Simulation summary

Al3Sc in Pm-3m, Br_i, Br takes a site of Al and pushes that atom out, under 1 bar each of HBr and H2, if no compound forms; RPBE on rescaled r2SCAN geometries (remark: not checked against measurements); log₁₀ solubility of Br (Br/host atomic ratio) at 100 °C -67.8; log₁₀ solubility of Br (Br/host atomic ratio) at 400 °C -39.5; log₁₀ solubility of Br (Br/host atomic ratio) at 800 °C -26.2
Al in Fm-3m, Br_i, under 1 bar each of HBr and H2, if no compound forms; r2SCAN+rVV10 on rescaled r2SCAN geometries (remark: not checked against measurements; the small cell strains the interstitial, raising its energy); log₁₀ solubility of Br (Br/host atomic ratio) at 100 °C -76.2; log₁₀ solubility of Br (Br/host atomic ratio) at 400 °C -44.4; log₁₀ solubility of Br (Br/host atomic ratio) at 800 °C -29.6
TiAl in P4/mmm, Br_i, under 1 bar of Br2, if no compound forms; RPBE on rescaled r2SCAN geometries (remark: not checked against measurements; run without spin, though r2SCAN would give the crystal moments); log₁₀ solubility of Br (Br/host atomic ratio) at 100 °C -59.0; log₁₀ solubility of Br (Br/host atomic ratio) at 400 °C -35.0; log₁₀ solubility of Br (Br/host atomic ratio) at 800 °C -23.8
TaN in P-62m, Br_i, Br takes a site of N and pushes that atom out, under 1 bar each of HBr and H2, if no compound forms; RPBE on rescaled r2SCAN geometries (remark: not checked against measurements; the small cell strains the interstitial, raising its energy); log₁₀ solubility of Br (Br/host atomic ratio) at 100 °C -135.0; log₁₀ solubility of Br (Br/host atomic ratio) at 400 °C -77.4; log₁₀ solubility of Br (Br/host atomic ratio) at 800 °C -50.6
RhAl in Pm-3m, Br_i, under 1 bar each of HBr and H2, if no compound forms; PBEsol on rescaled r2SCAN geometries (remark: not checked against measurements; the small cell strains the interstitial, raising its energy); log₁₀ solubility of Br (Br/host atomic ratio) at 100 °C -130.4; log₁₀ solubility of Br (Br/host atomic ratio) at 400 °C -74.4; log₁₀ solubility of Br (Br/host atomic ratio) at 800 °C -48.4